1. magnesium telluride (MgTe) (space group F4̄3m): diffusion Monte Carlo on cohesion (with LDA's fixed nodes, against r²SCAN+rVV10) cohesive energy correction ΔE_coh from diffusion quantum Monte Carlo -0.10 eV per atom
2. antiperovskite Ca₃SbN: diffusion Monte Carlo on cohesion (with LDA's fixed nodes, against r²SCAN+rVV10) cohesive energy correction ΔE_coh from diffusion quantum Monte Carlo -0.39 eV per atom
3. chloroform (CHCl₃) (space group Pnma): diffusion Monte Carlo on cohesion (with LDA's fixed nodes, against r²SCAN+rVV10) cohesive energy correction ΔE_coh from diffusion quantum Monte Carlo -0.08 eV per atom
4. MgBe2Se3 (space group Cc): diffusion Monte Carlo on cohesion (with LDA's fixed nodes, against r²SCAN) cohesive energy correction ΔE_coh from diffusion quantum Monte Carlo -0.05 eV per atom
5. Sr2AlSbO6 (space group Fm-3m): diffusion Monte Carlo on cohesion (with LDA's fixed nodes, against r²SCAN) cohesive energy correction ΔE_coh from diffusion quantum Monte Carlo 0.02 eV per atom
6. BaAs₂P (space group C2): diffusion Monte Carlo on cohesion (with LDA's fixed nodes, against r²SCAN+rVV10) cohesive energy correction ΔE_coh from diffusion quantum Monte Carlo -0.28 eV per atom
7. dicalcium magnesium disilicate (Ca₂MgSi₂O₇) (space group P4̄2₁m): diffusion Monte Carlo on cohesion (with LDA's fixed nodes, against r²SCAN) cohesive energy correction ΔE_coh from diffusion quantum Monte Carlo -0.02 eV per atom
8. CaSiTeO6 (space group P312): diffusion Monte Carlo on cohesion (with LDA's fixed nodes, against r²SCAN) cohesive energy correction ΔE_coh from diffusion quantum Monte Carlo -0.18 eV per atom
9. antifluorite sodium selenide: diffusion Monte Carlo on cohesion (with LDA's fixed nodes, against r²SCAN+rVV10) cohesive energy correction ΔE_coh from diffusion quantum Monte Carlo -0.04 eV per atom
10. antifluorite lithium sulfide (space group Fm3̄m): diffusion Monte Carlo on cohesion (with LDA's fixed nodes, against r²SCAN+rVV10) cohesive energy correction ΔE_coh from diffusion quantum Monte Carlo -0.04 eV per atom
11. rock-salt strontium selenide (space group Fm3̄m): diffusion Monte Carlo on cohesion (with LDA's fixed nodes, against r²SCAN+rVV10) cohesive energy correction ΔE_coh from diffusion quantum Monte Carlo -0.22 eV per atom
12. ordered Ba₀.₅Sr₀.₅F₂ (space group I4₁/amd): diffusion Monte Carlo on cohesion (with LDA's fixed nodes, against r²SCAN) cohesive energy correction ΔE_coh from diffusion quantum Monte Carlo -0.14 eV per atom
13. Na₃BeAlSi₂O₈ (space group P2₁2₁2): diffusion Monte Carlo on cohesion (with LDA's fixed nodes, against r²SCAN) cohesive energy correction ΔE_coh from diffusion quantum Monte Carlo 0.01 eV per atom
14. cesium tetrafluorobromate (CsBrF₄) (space group Immm): diffusion Monte Carlo on cohesion (with LDA's fixed nodes, against r²SCAN+rVV10) cohesive energy correction ΔE_coh from diffusion quantum Monte Carlo -0.22 eV per atom
15. Cs₃Mg₂F₇ (space group I4/mmm): diffusion Monte Carlo on cohesion (with LDA's fixed nodes, against r²SCAN) cohesive energy correction ΔE_coh from diffusion quantum Monte Carlo 0.02 eV per atom
16. Sr₃Sc₂O₆ (space group I4/mmm): diffusion Monte Carlo on cohesion (with LDA's fixed nodes, against r²SCAN) cohesive energy correction ΔE_coh from diffusion quantum Monte Carlo -0.10 eV per atom
17. wurtzite silicon carbide: diffusion Monte Carlo on cohesion (with LDA's fixed nodes, against r²SCAN+rVV10) cohesive energy correction ΔE_coh from diffusion quantum Monte Carlo -0.10 eV per atom
18. Na₂Sb₄O₇ (space group C2/c): diffusion Monte Carlo on cohesion (with LDA's fixed nodes, against r²SCAN) cohesive energy correction ΔE_coh from diffusion quantum Monte Carlo 0.00 eV per atom
19. ScI2Br (space group C2/m): diffusion Monte Carlo on cohesion (with LDA's fixed nodes, against r²SCAN+rVV10) cohesive energy correction ΔE_coh from diffusion quantum Monte Carlo -0.20 eV per atom
20. Ba₂CaB₆O₁₂ (space group R3̄): diffusion Monte Carlo on cohesion (with LDA's fixed nodes, against r²SCAN+rVV10) cohesive energy correction ΔE_coh from diffusion quantum Monte Carlo -0.20 eV per atom
21. cyclododecasulfur (sulfur): diffusion Monte Carlo on cohesion (with LDA's fixed nodes, against r²SCAN+rVV10) cohesive energy correction ΔE_coh from diffusion quantum Monte Carlo -0.17 eV per atom
22. Ba4Mg(CN2)4F2 (space group P21/c): diffusion Monte Carlo on cohesion (with LDA's fixed nodes, against r²SCAN) cohesive energy correction ΔE_coh from diffusion quantum Monte Carlo -0.03 eV per atom
23. Li₂SrSiS₄ (space group I4̄2m): diffusion Monte Carlo on cohesion (with LDA's fixed nodes, against r²SCAN) cohesive energy correction ΔE_coh from diffusion quantum Monte Carlo -0.02 eV per atom
24. Ca₂BN₂F (space group Pnma): diffusion Monte Carlo on cohesion (with LDA's fixed nodes, against r²SCAN) cohesive energy correction ΔE_coh from diffusion quantum Monte Carlo -0.12 eV per atom